Relaxed structures from a DFT study of Ga at the coincidence interface of Mo(110) with N-terminated TiN(111)

They can include metastable forms and reference structures, such as a clean host or a free molecule. Learned potentials proposed many of the starting structures, and made any amorphous part.

A slab (GaMo82N52Ti39), relaxed in r2SCAN with the first 40 atoms held:
174
Lattice="7.2762 2.5725 0 -1.819 12.8626 0 0 0 32.88" pbc="T T F"
Ti 1.447 0.794 12.41
Ti 2.827 3.326 12.444
Ti 5.783 3.336 12.438
Ti 1.125 11.125 12.406
Ti 4.052 11.103 12.439
Ti 2.544 13.684 12.387
Ti 5.472 13.695 12.376
Ti -0.108 3.313 12.483
Ti 4.223 5.902 12.506
Ti -0.28 8.522 12.495
Ti 5.615 8.504 12.55
Ti 1.272 5.947 12.568
Ti 2.655 8.497 12.605
N 1.364 2.379 13.618
N 4.292 2.438 13.577
N 1.12 12.862 13.637
N 5.439 15.36 13.578
N 2.763 4.922 13.72
N 5.657 4.893 13.733
N -0.326 10.363 13.742
N 4.077 12.933 13.737
N -0.099 4.889 13.768
N 4.308 7.502 13.803
N 2.532 10.395 13.789
N 5.403 10.395 13.829
N 1.118 7.726 13.937
Mo 1.327 3.854 15.044
Mo 4.039 3.883 15.068
Mo 5.771 6.43 15.09
Mo 2.882 6.502 15.072
Mo 1.113 11.383 15.127
Mo 5.624 13.909 15.115
Mo 2.06 1.147 15.241
Mo 6.667 3.719 15.226
Mo -0.511 8.806 15.199
Mo 3.935 11.397 15.161
Mo 2.918 13.994 15.183
Mo 0.17 6.25 15.302
Mo 4.79 8.903 15.285
Mo 2.164 9.014 15.379
N 1.363 2.516 6.519
N 4.303 2.508 6.507
N 5.699 5.094 6.538
N -0.302 10.194 6.533
N 1.09 12.778 6.503
N 4.033 12.771 6.515
N 5.425 15.36 6.5
N -0.176 5.085 6.577
N 2.761 5.092 6.558
N 1.231 7.635 6.587
N 4.165 7.645 6.587
N 2.636 10.193 6.555
N 5.572 10.198 6.574
Ti -0.104 1.63 7.283
Ti 2.834 1.625 7.273
Ti 1.299 4.21 7.331
Ti 4.235 4.208 7.304
Ti -0.384 11.911 7.28
Ti 2.557 11.912 7.297
Ti 5.499 11.915 7.321
Ti 3.953 14.485 7.274
Ti -0.235 6.782 7.385
Ti 2.702 6.784 7.379
Ti 5.639 6.787 7.36
Ti 1.163 9.346 7.35
Ti 4.104 9.35 7.372
N 1.432 0.797 8.807
N 2.82 3.378 8.849
N 5.766 3.375 8.823
N 1.159 11.055 8.845
N 2.554 13.647 8.806
N 5.497 13.635 8.82
N -0.118 3.372 8.877
N 1.287 5.933 8.917
N 4.218 5.938 8.901
N -0.246 8.485 8.899
N 2.691 8.492 8.92
N 5.625 8.498 8.921
N 4.093 11.053 8.873
Ti 1.372 2.464 9.946
Ti 5.439 15.339 9.95
Ti 4.321 2.474 9.951
Ti 5.706 5.049 9.968
Ti 2.76 5.055 10.001
Ti -0.304 10.201 9.984
Ti 2.642 10.195 10.017
Ti 5.591 10.205 10.05
Ti 1.105 12.768 9.954
Ti 4.034 12.773 9.964
Ti -0.167 5.067 10.06
Ti 1.248 7.635 10.095
Ti 4.177 7.643 10.088
N -0.066 1.634 11.197
N 2.874 1.64 11.173
N 4.273 4.204 11.226
N -0.345 11.934 11.176
N 2.589 11.936 11.207
N 5.526 11.935 11.243
N 3.993 14.505 11.169
N 1.329 4.203 11.272
N -0.211 6.778 11.333
N 2.729 6.773 11.337
N 5.67 6.769 11.3
N 1.194 9.359 11.295
N 4.12 9.353 11.33
Mo 2.982 2.505 17.341
Mo 5.73 2.49 17.338
Mo 0.261 2.511 17.377
Mo 2.099 5.071 17.388
Mo 4.808 5.089 17.384
Mo -0.625 12.757 17.374
Mo 2.093 12.761 17.407
Mo 4.816 12.759 17.423
Mo -0.649 5.047 17.468
Mo 1.174 7.626 17.496
Mo 3.907 7.614 17.481
Mo 0.254 10.208 17.456
Mo 3 10.226 17.517
Mo 5.716 10.21 17.487
Mo 2.083 1.206 19.625
Mo 1.199 3.772 19.636
Mo 3.924 3.772 19.63
Mo 6.648 3.771 19.629
Mo 2.98 14.071 19.64
Mo 0.276 6.338 19.68
Mo 3.008 6.343 19.662
Mo 5.74 6.335 19.653
Mo -0.656 8.919 19.676
Mo 2.081 8.919 19.691
Mo 4.812 8.922 19.705
Mo -1.582 11.505 19.651
Mo 1.146 11.501 19.655
Mo 3.885 11.505 19.672
Mo 0.254 2.481 21.86
Mo 2.984 2.495 21.867
Mo 5.712 2.472 21.889
Mo 2.09 5.046 21.888
Mo -0.643 5.052 21.885
Mo 4.811 5.054 21.868
Mo 1.172 7.62 21.882
Mo 3.906 7.624 21.891
Mo 0.248 10.206 21.861
Mo 2.968 10.222 21.903
Mo 5.718 10.203 21.884
Mo -0.63 12.776 21.889
Mo 2.099 12.816 21.869
Mo 4.817 12.789 21.873
Mo 2.102 1.228 24.091
Mo 1.171 3.781 24.099
Mo 3.938 3.761 24.132
Mo 6.629 3.788 24.061
Mo 2.989 6.345 24.129
Mo 5.732 6.346 24.141
Mo 0.259 6.351 24.139
Mo -0.645 8.931 24.095
Mo 2.071 8.92 24.14
Mo 4.807 8.915 24.133
Ga 1.211 11.516 24.067
Mo 3.93 11.512 24.106
Mo 3.007 14.069 24.119
Mo -1.555 11.544 24.153
Mo 2.868 10.255 26.13
Mo 0.314 2.426 26.238
Mo 2.986 2.566 26.174
Mo 2.093 5.05 26.238
Mo 4.844 5.07 26.203
Mo 3.904 7.642 26.247
Mo 0.128 10.173 26.245
Mo 4.774 12.602 26.228
Mo -0.632 5.036 26.254
Mo 1.137 7.631 26.256
Mo 5.678 10.187 26.263
Mo 0.476 12.707 26.328
Mo 5.31 15.333 26.42

A slab (GaMo83N52Ti39), relaxed in r2SCAN with the first 40 atoms held:
175
Lattice="7.2762 2.5725 0 -1.819 12.8626 0 0 0 32.88" pbc="T T F"
Ti 1.447 0.794 12.41
Ti 2.827 3.326 12.444
Ti 5.783 3.336 12.438
Ti 1.125 11.125 12.406
Ti 4.052 11.103 12.439
Ti 2.544 13.684 12.387
Ti 5.472 13.695 12.376
Ti -0.108 3.313 12.483
Ti 4.223 5.902 12.506
Ti -0.28 8.522 12.495
Ti 5.615 8.504 12.55
Ti 1.272 5.947 12.568
Ti 2.655 8.497 12.605
N 1.364 2.379 13.618
N 4.292 2.438 13.577
N 1.12 12.862 13.637
N 5.439 15.36 13.578
N 2.763 4.922 13.72
N 5.657 4.893 13.733
N -0.326 10.363 13.742
N 4.077 12.933 13.737
N -0.099 4.889 13.768
N 4.308 7.502 13.803
N 2.532 10.395 13.789
N 5.403 10.395 13.829
N 1.118 7.726 13.937
Mo 1.327 3.854 15.044
Mo 4.039 3.883 15.068
Mo 5.771 6.43 15.09
Mo 2.882 6.502 15.072
Mo 1.113 11.383 15.127
Mo 5.624 13.909 15.115
Mo 2.06 1.147 15.241
Mo 6.667 3.719 15.226
Mo -0.511 8.806 15.199
Mo 3.935 11.397 15.161
Mo 2.918 13.994 15.183
Mo 0.17 6.25 15.302
Mo 4.79 8.903 15.285
Mo 2.164 9.014 15.379
Ga 4.159 6.005 4.9
N 1.356 2.532 6.513
N 4.3 2.528 6.528
N 2.807 5.123 6.522
N 5.649 5.132 6.503
N 4.171 7.587 6.547
N -0.302 10.196 6.534
N 1.091 12.783 6.503
N 4.033 12.775 6.515
N 5.419 15.38 6.499
N -0.172 5.079 6.593
N 1.248 7.626 6.608
N 2.644 10.185 6.551
N 5.571 10.187 6.569
Ti -0.114 1.644 7.274
Ti 2.828 1.622 7.287
Ti 1.317 4.22 7.334
Ti -0.388 11.917 7.285
Ti 2.559 11.911 7.303
Ti 5.496 11.914 7.326
Ti 3.954 14.485 7.288
Ti 4.241 4.187 7.391
Ti -0.234 6.789 7.404
Ti 4.105 9.34 7.361
Ti 1.161 9.354 7.362
Ti 2.686 6.8 7.473
Ti 5.668 6.801 7.451
N 1.427 0.804 8.791
N 2.817 3.388 8.839
N 5.763 3.387 8.81
N 1.158 11.054 8.834
N 2.551 13.648 8.797
N 5.493 13.639 8.808
N -0.118 3.374 8.86
N 1.294 5.931 8.91
N 4.22 5.94 8.915
N -0.246 8.484 8.889
N 2.7 8.487 8.908
N 5.624 8.494 8.907
N 4.092 11.048 8.857
Ti 1.371 2.472 9.952
Ti 4.322 2.477 9.966
Ti 2.763 5.062 10.036
Ti 5.709 5.056 10.001
Ti -0.307 10.203 9.988
Ti 2.642 10.194 10.02
Ti 1.105 12.772 9.956
Ti 4.032 12.774 9.966
Ti 5.437 15.347 9.952
Ti -0.16 5.075 10.079
Ti 1.245 7.638 10.111
Ti 4.179 7.646 10.114
Ti 5.589 10.205 10.055
N -0.062 1.633 11.198
N 2.873 1.639 11.173
N 4.274 4.202 11.233
N -0.346 11.935 11.173
N 2.588 11.936 11.204
N 5.525 11.936 11.24
N 3.994 14.504 11.168
N 1.327 4.202 11.278
N -0.214 6.782 11.336
N 2.728 6.776 11.344
N 5.673 6.772 11.307
N 1.193 9.362 11.295
N 4.119 9.357 11.332
Mo 2.982 2.506 17.338
Mo 5.729 2.488 17.34
Mo 0.259 2.511 17.375
Mo 2.099 5.074 17.388
Mo 4.808 5.091 17.383
Mo -0.623 12.755 17.373
Mo 2.095 12.763 17.407
Mo 4.815 12.762 17.417
Mo -0.645 5.048 17.468
Mo 1.177 7.623 17.494
Mo 3.909 7.619 17.484
Mo 0.255 10.207 17.453
Mo 3 10.229 17.519
Mo 5.719 10.215 17.492
Mo 2.084 1.206 19.626
Mo 1.201 3.771 19.638
Mo 3.923 3.775 19.625
Mo 6.642 3.777 19.618
Mo 2.978 14.07 19.646
Mo 0.275 6.337 19.681
Mo 3.009 6.341 19.663
Mo 5.74 6.336 19.655
Mo -0.659 8.916 19.677
Mo 2.079 8.921 19.694
Mo 4.817 8.911 19.697
Mo -1.579 11.501 19.652
Mo 1.146 11.499 19.662
Mo 3.883 11.502 19.678
Mo 0.261 2.484 21.86
Mo 2.984 2.489 21.876
Mo 5.71 2.482 21.882
Mo 2.093 5.046 21.887
Mo -0.637 5.055 21.89
Mo 4.814 5.055 21.866
Mo 1.181 7.629 21.895
Mo 3.91 7.628 21.897
Mo 0.267 10.219 21.884
Mo 2.996 10.208 21.887
Mo 5.724 10.216 21.901
Mo -0.652 12.788 21.865
Mo 2.086 12.804 21.881
Mo 4.816 12.791 21.886
Mo 2.107 1.19 24.098
Mo 1.193 3.777 24.109
Mo 3.939 3.763 24.126
Mo 6.642 3.791 24.051
Mo 0.269 6.345 24.138
Mo 3.003 6.345 24.139
Mo 5.745 6.346 24.149
Mo -0.661 8.916 24.116
Mo 4.808 8.915 24.143
Mo -1.575 11.527 24.124
Mo 1.16 11.486 24.06
Mo 3.867 11.511 24.133
Mo 2.995 14.07 24.146
Mo 2.066 8.92 24.155
Mo 0.355 2.429 26.227
Mo 3.065 2.565 26.184
Mo 2.112 5.061 26.233
Mo 4.876 5.052 26.211
Mo 0.166 10.249 26.237
Mo 2.928 10.217 26.214
Mo 5.694 10.198 26.236
Mo 4.74 12.678 26.203
Mo -0.632 5.048 26.259
Mo 1.17 7.641 26.258
Mo 3.908 7.63 26.257
Mo 0.587 12.75 26.397
Mo 5.351 15.372 26.408

A slab (GaMo83N52Ti39), relaxed in r2SCAN with the first 40 atoms held:
175
Lattice="7.2762 2.5725 0 -1.819 12.8626 0 0 0 32.88" pbc="T T F"
Ti 1.447 0.794 12.41
Ti 2.827 3.326 12.444
Ti 5.783 3.336 12.438
Ti 1.125 11.125 12.406
Ti 4.052 11.103 12.439
Ti 2.544 13.684 12.387
Ti 5.472 13.695 12.376
Ti -0.108 3.313 12.483
Ti 4.223 5.902 12.506
Ti -0.28 8.522 12.495
Ti 5.615 8.504 12.55
Ti 1.272 5.947 12.568
Ti 2.655 8.497 12.605
N 1.364 2.379 13.618
N 4.292 2.438 13.577
N 1.12 12.862 13.637
N 5.439 15.36 13.578
N 2.763 4.922 13.72
N 5.657 4.893 13.733
N -0.326 10.363 13.742
N 4.077 12.933 13.737
N -0.099 4.889 13.768
N 4.308 7.502 13.803
N 2.532 10.395 13.789
N 5.403 10.395 13.829
N 1.118 7.726 13.937
Mo 1.327 3.854 15.044
Mo 4.039 3.883 15.068
Mo 5.771 6.43 15.09
Mo 2.882 6.502 15.072
Mo 1.113 11.383 15.127
Mo 5.624 13.909 15.115
Mo 2.06 1.147 15.241
Mo 6.667 3.719 15.226
Mo -0.511 8.806 15.199
Mo 3.935 11.397 15.161
Mo 2.918 13.994 15.183
Mo 0.17 6.25 15.302
Mo 4.79 8.903 15.285
Mo 2.164 9.014 15.379
Ga -0.19 3.434 4.878
N 4.296 2.526 6.501
N 1.313 2.557 6.485
N -0.17 5.025 6.537
N 5.745 5.127 6.503
N -0.303 10.199 6.532
N 1.084 12.799 6.501
N 4.032 12.777 6.515
N 5.422 15.381 6.521
N 2.766 5.087 6.574
N 1.23 7.624 6.582
N 4.182 7.637 6.607
N 2.636 10.196 6.556
N 5.58 10.19 6.569
Ti 2.824 1.64 7.264
Ti 4.252 4.218 7.31
Ti -0.383 11.912 7.294
Ti 2.553 11.918 7.302
Ti 5.5 11.915 7.326
Ti 3.946 14.483 7.287
Ti -0.099 1.61 7.372
Ti 1.328 4.226 7.423
Ti -0.234 6.773 7.372
Ti 2.702 6.792 7.4
Ti 1.16 9.345 7.355
Ti 4.101 9.357 7.383
Ti 5.623 6.803 7.454
N 1.429 0.81 8.794
N 2.82 3.38 8.833
N 5.762 3.385 8.813
N 1.154 11.06 8.833
N 5.494 13.637 8.811
N 2.549 13.655 8.79
N -0.115 3.374 8.89
N 1.287 5.928 8.902
N 4.226 5.936 8.896
N -0.246 8.481 8.881
N 2.691 8.491 8.909
N 5.633 8.492 8.908
N 4.092 11.053 8.862
Ti 1.377 2.474 9.976
Ti 4.32 2.485 9.956
Ti 2.769 5.067 10.027
Ti 5.708 5.057 10.005
Ti -0.307 10.201 9.986
Ti 2.639 10.198 10.021
Ti 1.103 12.776 9.955
Ti 4.032 12.776 9.966
Ti 5.44 15.343 9.963
Ti -0.163 5.072 10.086
Ti 1.246 7.635 10.097
Ti 4.174 7.648 10.105
Ti 5.59 10.203 10.053
N -0.064 1.632 11.204
N 2.877 1.64 11.175
N 4.272 4.203 11.233
N -0.344 11.933 11.175
N 2.588 11.937 11.204
N 5.525 11.936 11.239
N 3.992 14.504 11.169
N 1.331 4.206 11.279
N -0.212 6.783 11.335
N 2.728 6.777 11.34
N 5.67 6.773 11.307
N 1.192 9.36 11.292
N 4.118 9.356 11.33
Mo 2.982 2.506 17.338
Mo 5.729 2.488 17.34
Mo 0.259 2.511 17.375
Mo 2.099 5.074 17.388
Mo 4.808 5.091 17.383
Mo -0.623 12.755 17.373
Mo 2.095 12.763 17.407
Mo 4.815 12.762 17.417
Mo -0.645 5.048 17.468
Mo 1.177 7.623 17.494
Mo 3.909 7.619 17.484
Mo 0.255 10.207 17.453
Mo 3 10.229 17.519
Mo 5.72 10.215 17.492
Mo 2.084 1.206 19.626
Mo 1.201 3.771 19.637
Mo 3.923 3.775 19.625
Mo 6.643 3.777 19.618
Mo 2.978 14.07 19.646
Mo 0.276 6.337 19.681
Mo 3.009 6.341 19.663
Mo 5.74 6.336 19.655
Mo -0.658 8.916 19.677
Mo 2.079 8.921 19.694
Mo 4.817 8.911 19.697
Mo -1.578 11.501 19.652
Mo 1.146 11.499 19.662
Mo 3.883 11.502 19.678
Mo 0.261 2.484 21.86
Mo 2.984 2.489 21.876
Mo 5.71 2.482 21.882
Mo 2.093 5.046 21.887
Mo -0.637 5.055 21.89
Mo 4.814 5.055 21.866
Mo 1.181 7.629 21.895
Mo 3.91 7.628 21.897
Mo 0.267 10.219 21.884
Mo 2.996 10.208 21.887
Mo 5.724 10.216 21.902
Mo -0.652 12.788 21.864
Mo 2.087 12.804 21.881
Mo 4.816 12.791 21.886
Mo 2.107 1.19 24.098
Mo 1.192 3.777 24.109
Mo 3.939 3.763 24.127
Mo 6.642 3.791 24.051
Mo 0.269 6.345 24.138
Mo 3.003 6.345 24.139
Mo 5.745 6.346 24.149
Mo -0.661 8.916 24.116
Mo 4.808 8.915 24.143
Mo -1.575 11.527 24.125
Mo 1.16 11.486 24.06
Mo 3.867 11.511 24.132
Mo 2.995 14.069 24.146
Mo 2.066 8.92 24.155
Mo 0.355 2.429 26.227
Mo 3.064 2.565 26.184
Mo 2.112 5.061 26.233
Mo 4.876 5.052 26.211
Mo 0.165 10.248 26.238
Mo 2.928 10.216 26.214
Mo 5.694 10.198 26.236
Mo 4.739 12.677 26.203
Mo -0.632 5.048 26.259
Mo 1.17 7.641 26.258
Mo 3.908 7.63 26.257
Mo 0.585 12.75 26.397
Mo 5.35 15.372 26.409
